DFT results

At the transition-state theory on r²SCAN+rVV10 (no better than guessing on published processes) level, the initial uptake of AlCl3 after the inhibitor (dimethylamino)trimethylsilane (100 Pa; a full layer wherever it stays) on bare W(110) versus amorphous Si3N4 with 4.3 NH2 and 4.3 NH per nm² (precursor at 10 Pa) (remark: this method missed its lab check on sticking probabilities; first steps on ideal surfaces, not a film's selectivity; one patch of a glass that a learned potential made; the slab has a lower form; this approach missed its lab check on selectivity; uptake on Si3N4 may be too high; uptake on W(110) is rough) shows a log10(R_W(110)/R_Si<sub>3</sub>N<sub>4</sub>) for uptake at 150 °C of 0.0, a log10(R_W(110)/R_Si<sub>3</sub>N<sub>4</sub>) for uptake at 250 °C of 0.0 and a log10(R_W(110)/R_Si<sub>3</sub>N<sub>4</sub>) for uptake at 350 °C of -0.2.